## TaSi₂ (P6₂22), free-standing (101̄0) nanofilm (thickness 0.37 nm), atomic layers: 5, termination: Si on both faces, as-cut spacing to next Si layer: 0.66 Å
RPBE on rescaled r2SCAN geometries results
DOS at E_F: 0.444 states/(eV atom)

## Re (P6₃/mmc), free-standing (0001) nanofilm (thickness 1.78 nm), 8-atomic-layer-thick film
PBEsol on rescaled r2SCAN geometries results
DOS at E_F: 0.568 states/(eV atom)

## Ni3Al (Pm-3m), antisite disorder, long-range order parameter 0.49, where 1 is ordered and 0 random, begun with parallel moments
r2SCAN on PBEsol geometries results
remark: any ferromagnetism of this host is weak, and may not be real; this functional tends to overestimate metals' moments
DOS at E_F: 0.79 states/(eV atom)
energy per atom relative to the perfect crystal: 0.101 eV/atom

## PdSi (Pnma), freestanding [100]-oriented nanowire, 0.45 nm in diameter,, Pd₃Si₃ per period, 6 atoms in total
RPBE on rescaled r2SCAN geometries results
remark: partly reconstructed from the ideal cut
electronic DOS per atom at the Fermi energy (smearing applied, Fermi energy in the bandgap): 0.0050 states/(eV atom)

## WC (P6̄m2), free-standing (0001) nanofilm (thickness 1.28 nm), 9 atomic layers, W-terminated on both sides, ordered N adlayer of 6.8 atoms/nm² on the top surface
RPBE on rescaled r2SCAN geometries results
N(E_F) per atom of the conductor: 0.324 states/(eV atom)

## NiAl (Pm3̄m), random substitution of aluminum by vanadium, defect site fraction 2.8/100 overall, 6% on Al sites, spin-polarized with FM initial guess
DFT (PBEsol) results
DOS at E_F: 0.44 states/(eV atom)

## amorphous Ru72Al18C10, melt-quenched
LDA on PBEsol geometries results
remark: some light atoms bonded to each other; a learned potential made the glass
DOS at E_F: 0.85 states/(eV atom)

## TaN (P-6m2), free-standing 1.3 nm thick (0001) film, 9 atomic layers, both faces Ta-terminated, with 6.7 F atoms/nm² adsorbed in an ordered layer on the top face
r2SCAN meta-GGA results
remark: a slightly lower magnetic state may exist
N(E_F) per atom of the conductor: 0.220 states/(eV atom)

## MoSi₂ (I4/mmm), free-standing (110) nanofilm (thickness 2.94 nm), 13-atomic-layer slab, ordered H adsorption on the top side at a coverage of 5.6 × 10¹⁴ atoms/cm²
RPBE on rescaled r2SCAN geometries results
N(E_F) per atom of the conductor: 0.197 states/(eV atom)

## ZrN (Fm3̄m), random substitution of zirconium by copper, 2.9 defects per 100 lattice sites, i.e. 6% of the Zr sublattice
DFT (PBEsol) results
DOS at E_F: 0.31 states/(eV atom)

## Mo (Im-3m), randomly placed Ta atoms on Mo sites, 12.0 per 100 lattice sites
LDA on PBEsol geometries results
DOS at E_F: 0.51 states/(eV atom)

## Al₃Sc (Pm3̄m), random substitution of aluminum by silicon, 12.0 defects per 100 lattice sites, i.e. 16% of the Al sublattice
DFT (PBEsol) results
DOS at E_F: 0.35 states/(eV atom)